With GAM, we obtain for a neutral V_Zr center (13-fold site) in Zr4RuPd (space group P4/mmm) (cell size N_atoms = 24) a DOS within ~0.4 eV of E_F of 1.091 states/eV per atom.
With optB88-vdW, we obtain for a neutral V_Pt center (next to 12 Mo) in WMo8Pt3 (space group P2/m) (relative to the pure elements, supercell of 24 atoms) (remark: doubtful: it includes the strain energy of another functional's geometry) an E_f of 3.7 eV.
Calculations on BaAg2Zn2 (space group I4/mmm) with r²SCAN+SOC yield a DOS within ~0.2 eV of E_F of 0.439 states/eV per atom.
Calculations on Mo3Ga2B2 (space group Immm) with LAK (remark: doubtful: it includes the strain energy of another functional's geometry) yield an E_form of 0.1 eV per atom.
With PBEsol, we obtain for a Pt_Ni center in Fe3Co3Ni2 (space group R-3m) (25% Pt doping) a DOS within ~0.4 eV of E_F of 1.247 states/eV per atom, a spin polarization ratio near the Fermi energy of -40.85 %, a total spin moment per cell of 27.1 μ_B and a largest local spin magnetic moment μ_spin of 2.599 μ_B.
Calculations on NaLi2CrO4 (space group I-42m) with WC yield a DOS within ~0.2 eV of E_F of 0.510 states/eV per atom, a spin polarization ratio near the Fermi energy of 100 % and a largest local spin magnetic moment μ_spin of 0.900 μ_B.
Calculations on a neutral Na-on-Zn antisite in NaZnSeH (space group R-3m) (32-atom cell, from the pure elements) with r²SCAN+D3(BJ)-ATM yield an E_f of 1.5 eV.
With HISS, we obtain for a C_N center in ScZrN2 (space group R-3m) (1 of 14 replaced) a DOS within ~0.4 eV of E_F of 0.177 states/eV per atom.
Calculations on a (001) surface slab of Pd2Te (about 12 Å thick, with nickel in place of the outermost palladium) with PBEsol yield a vacuum work function of 4.4 eV.
Calculations on the (110) surface of Sc5Al3 (space group P4/mmm) (6.6 Å film) with r2SCAN yield a mean NN distance of 2.925 angstrom, a vertical distance between the film's topmost and bottommost nuclei of 4.596 angstrom and a min. internuclear distance of 2.890 angstrom.
Calculations on Y3In3SeS5 (space group Cm) with LDA (remark: doubtful: it includes the strain energy of another functional's geometry) yield an E_form of -1.5 eV per atom.
Calculations on a Fe_Rh center in RhAl3 (space group P4_2/mnm) (1 of 8 replaced) with PBEsol yield a substitution energy of 1.0 eV.
With r2SCAN, we obtain for CaSn2Se3 (space group C2/m) (remark: doubtful) an average electron effective mass of 0.18 m₀.
With HISS, we obtain for Au2Ag (space group Pnma) a calculated bandgap energy of 0.0 eV.
With HSE06, we obtain for the (110) surface of Sc4NiCu3 (space group P4/mmm) (11.2 Å film) a DOS within ~0.2 eV of E_F of 0.609 states/eV per atom.
With PBEsol, we obtain for Ru substituting for Fe (site 2 of 2) in Mn3Fe4 (space group R3) (1 in 20) a DOS within ~0.4 eV of E_F of 1.362 states/eV per atom, a spin polarization ratio near the Fermi energy of 39.27 %, a total spin moment per cell of 52.21 μ_B and a largest local spin magnetic moment μ_spin of 2.198 μ_B.